DFT results

formula	system	functional	remark	¹⁷O NMR quadrupolar coupling parameter C_Q [MHz]
InGaZnO$_4$ with an amorphous structure	O atom (bonded to 2 In and 2 Zn at 2.01 to 2.14 Å), pristine, quenched model 5	LAK on r2SCAN geometries	such values missed their lab check; a learned potential made the glass	-3.12